Computed values

formula	system	theory	remark	shortest As-Co distance from the solute [Å]	shortest As-Si distance from the solute [Å]	shortest As-C distance from the solute [Å]	Bader charge of the As solute [e]	Voronoi volume of the As solute [Å³]
As substituting for Si at the coincidence interface of B20 CoSi(001) with two sheets of graphene	most stable site, one solute atom per 0.77 nm², matched at 4:15 surface cells, rotated by 15°, graphene strained by 0.8% and -3%	r2SCAN+rVV10	an idealized interface, with no sites tried inside the graphene; r2SCAN probably overstates its magnetism; may not be fully relaxed; the host has moments that may be an artifact; the interface was relaxed in a higher electronic state	2.36	2.75	3.21	-0.26	15.9